DFT results

| compound | symmetry | system | functional | result |
|---|---|---|---|---|
| Sc3HfC2S2 | P3m1 | Te substituting for S (next to 3 Hf and 3 Sc), 1 in 8 | r2SCAN+SOC | density of states within about 0.4 eV of the Fermi level 0.271 states/eV per atom |
| Ag2 Ge1 S3 | P21/c | - | GGA-PBEsol | mean electron mass 0.16 m_e |
| F6 Ir1 K2 | P-3m1 | - | GGA-PBEsol | density of states within about 0.4 eV of the Fermi level 0.566 states/eV per atom; spin polarisation near the Fermi level -59.11 %; largest spin moment on one atom 0.550 μB |
| pyrite-type SiN2 | - | Sb_Si, 1 out of 8 | r²SCAN | net spin moment of the cell 0.999 μB; largest spin moment on one atom 0.238 μB |